Simulation summary

NaBaRhH6 in F-43m
functional: r²SCAN
crystallographic density Dx: 3.80 g/cm^3
energy relative to competing phases: -25 meV/atom
cohesion energy: 3.07 eV/atom

LiN in Immm
functional: r²SCAN
crystallographic density Dx: 1.93 g/cm^3
cohesion energy: 3.52 eV/atom